Within r²SCAN+D3(BJ), the Fᵢ⁰ defect in rhombohedral AuRbF₆ in R3̄ (24-atom simulation cell) is found to have a M_tot per cell of 1 μ_B and a highest spin moment of any atom of 0.598 μ_B.

Within r²SCAN+rVV10, the Bi_Ge defect in monoclinic MnGeO₃ (1-in-8 replacement) (remark: not the ground state) is found to have a M_tot per cell of 39 μ_B and a highest spin moment of any atom of 4.362 μ_B.

Within PBEsol+SOC, the Na_Ge defect in half-Heusler PtTiGe in F4̄3m (1-in-8 replacement) (remark: doubtful) is found to have a M_tot per cell of 1.024 μ_B.

The Mn_Ca defect in scheelite WCaO₄ (1-in-8 replacement) was studied in WC, where its M_tot per cell equals 5 μ_B and its highest spin moment of any atom equals 4.656 μ_B.

Within r²SCAN+rVV10, the Fe_Li defect in ilmenite-type NbLiO₃ (1-in-8 replacement) is found to have a M_tot per cell of 3 μ_B and a highest spin moment of any atom of 3.440 μ_B.

Within r2SCAN, the In_Fe defect in monoclinic FeRb₃O₃ in C2/m (1-in-4 replacement) is found to have a M_tot per cell of 5 μ_B and a highest spin moment of any atom of 3.719 μ_B.

The Rh_Pt defect in tetragonal PtS in P4₂/mmc (1-in-16 replacement) was studied in mBEEF, where its M_tot per cell equals 1 μ_B and its highest spin moment of any atom equals 0.696 μ_B.

Within r²SCAN+rVV10, the V_As⁰ defect (next to 2 Al and 2 Ga) in monoclinic AlGa₅N₄As₂ in Cm (36-atom simulation cell) (remark: doubtful) is found to have a M_tot per cell of 0.333 μ_B and a highest spin moment of any atom of 0.020 μ_B.